First-principles data

Q: What does DFT (r2SCAN) give for vacancy-mediated migration of lanthanum in niobium trialuminide [No. 139] (replacing aluminum, with an aluminum-site vacancy as its partner)?
A: The magnetic moment of La (at the transition state) is 0 μB, the relaxation volume (at the transition state) is 15.9 Å³, the shortest La-Nb distance (at the transition state) is 2.69 Å and the shortest La-Al distance (at the transition state) is 2.82 Å.

Task: estimate the DFT (r2SCAN) result for aluminum-site lanthanum in Ta<sub>2</sub>AlC [No. 194].
Answer: magnetic moment of La 0 μB, relaxation volume 15.2 Å³, shortest La-Ta distance 2.93 Å and shortest La-Al distance 3.12 Å